First-principles data

[r2SCAN meta-GGA] Ca₄IrPt (C2/c, No. 15), (001)-oriented surface, slab thickness = 7.8 Å: surface energy = 0.90 J/m2
[r2SCAN meta-GGA] Pt₇Cu₅ (C2/m, No. 12), (010)-oriented surface, slab thickness = 8.1 Å: surface energy = 2.12 J/m2
[r2SCAN meta-GGA] CsPdO₆I (P312, No. 149), (112̄0)-oriented surface, slab thickness = 10.3 Å: surface energy = 1.04 J/m2
[r2SCAN meta-GGA] HfTiGe₄ (C2/m, No. 12), (110)-oriented surface, slab thickness = 11.8 Å (remark: doubtful: it includes the strain energy of another functional's geometry): surface energy = 1.18 J/m2
[DFT (PBEsol)] CsGaBr₄ (cesium tetrabromogallate) (Pnma, No. 62), (100)-oriented surface, slab thickness = 6.1 Å: surface energy = 0.05 J/m2
[r²SCAN+SOC] La₅InSe₄ (I4/m, No. 87), (110)-oriented surface, slab thickness = 13.7 Å (remark: doubtful: it includes the strain energy of another functional's geometry): surface energy = 0.75 J/m2
[HSE06 hybrid DFT] CsRb₄I₅ (R3̄m, No. 166), (112̄0)-oriented surface, slab thickness = 5.2 Å: surface energy = 0.14 J/m2
[DFT (PBEsol)] Au₅Cu (P4/mmm, No. 123), (110)-oriented surface, slab thickness = 6.1 Å: surface energy = 1.30 J/m2
[HSEsol+SOC] Sc₂HfCu (P4/mmm, No. 123), (110)-oriented surface, slab thickness = 6.7 Å (remark: doubtful: it includes the strain energy of another functional's geometry): surface energy = 1.51 J/m2
[SevenNet-l3i5 (machine-learned potential)] MgAg₂GeTe₄ (I4̄2m, No. 121), (100)-oriented surface, slab thickness = 9.5 Å: surface energy = 0.42 J/m2
[HISS] ScRu2P2 (I4/mmm), (100) surface, 6.0 Å film (remark: doubtful: it includes the strain energy of another functional's geometry): surface energy = 2.31 J/m2
[vdW-DF] NbVO₅ (P2₁/m, No. 11), (010)-oriented surface, slab thickness = 7.4 Å (remark: doubtful: it includes the strain energy of another functional's geometry): surface energy = 0.59 J/m2
[BEEF-vdW] TaNb₂As (I4̄, No. 82), (100)-oriented surface, slab thickness = 10.3 Å (remark: doubtful: it includes the strain energy of another functional's geometry): surface energy = 2.24 J/m2
[HSE12s] K₂NaNbO₄ (I4̄, No. 82), (100)-oriented surface, slab thickness = 8.6 Å (remark: doubtful: it includes the strain energy of another functional's geometry): surface energy = 0.43 J/m2
[optB88-vdW] Nb₃Si₂ (P4/mbm, No. 127), (100)-oriented surface, slab thickness = 6.7 Å (remark: doubtful: it includes the strain energy of another functional's geometry): surface energy = 2.60 J/m2
[DFT (PBEsol)] VWFe₂ (P4/mmm, No. 123), (110)-oriented surface, slab thickness = 7.8 Å: surface energy = 3.30 J/m2
[DFT (PBEsol)] Ta₄Pd (Fmmm, No. 69), (010)-oriented surface, slab thickness = 9.0 Å: surface energy = 2.48 J/m2
[BLYP] TiHfCN (P4/mmm, No. 123), (110)-oriented surface, slab thickness = 6.6 Å (remark: doubtful: it includes the strain energy of another functional's geometry): surface energy = 1.15 J/m2
[r2SCAN meta-GGA] Pt₂Au (P3̄m1, No. 164), (0001)-oriented surface, slab thickness = 13.9 Å: surface energy = 1.47 J/m2
[HSE06 hybrid DFT] VMo₆ (R3̄m, No. 166), (101̄1)-oriented surface, slab thickness = 7.5 Å (remark: doubtful: it includes the strain energy of another functional's geometry): surface energy = 3.55 J/m2
[MACE-MPA-0 (machine-learned potential)] In3Ga2P4Sb (Cm), (010) surface, 6.2 Å film: surface energy = 0.54 J/m2
[r²SCAN+D4] Al₅P₄As (Cm, No. 8), (010)-oriented surface, slab thickness = 5.8 Å (remark: doubtful: it includes the strain energy of another functional's geometry): surface energy = 1.16 J/m2
[HSE06 hybrid DFT] RbSrSb (P4/nmm, No. 129), (101)-oriented surface, slab thickness = 9.3 Å: surface energy = 0.30 J/m2
[HSE06 hybrid DFT] Sc₂InAl₂N₅ (Imm2, No. 44), (010)-oriented surface, slab thickness = 6.6 Å: surface energy = 1.03 J/m2
[r2SCAN meta-GGA] HfTiV₂N₄ (R3m, No. 160), (112̄0)-oriented surface, slab thickness = 7.5 Å: surface energy = 2.39 J/m2
[PET-OMat-S (machine-learned potential)] Zr₂AuGe₂ (P4/mbm, No. 127), (100)-oriented surface, slab thickness = 3.4 Å: surface energy = 1.29 J/m2
[HSE06 hybrid DFT] K₂OsO₂Cl₄ (I4/mmm, No. 139), (101)-oriented surface, slab thickness = 21.7 Å: surface energy = 0.04 J/m2
[HSE06 hybrid DFT] TiSi2-type RuAl₂, (010)-oriented surface, slab thickness = 8.0 Å (remark: doubtful: it includes the strain energy of another functional's geometry): surface energy = 2.71 J/m2
[DFT (PBEsol)] GdCrO₃ (gadolinium orthochromite) (Pnma, No. 62), (001)-oriented surface, slab thickness = 10.5 Å (remark: not the ground state): surface energy = 1.57 J/m2
[HSE06 hybrid DFT] FeF2 (C2/m), (110) surface, 9.2 Å film (remark: not the ground state; doubtful: it includes the strain energy of another functional's geometry): surface energy = 0.55 J/m2
[r2SCAN meta-GGA] Ni3Cu4 (C2/m), (100) surface, 10.8 Å film: surface energy = 2.20 J/m2
[PET-MAD-S 1.6 (machine-learned potential)] In₂ZrCl₆ (C2/m, No. 12), (001)-oriented surface, slab thickness = 22.9 Å (remark: doubtful): surface energy = 0.02 J/m2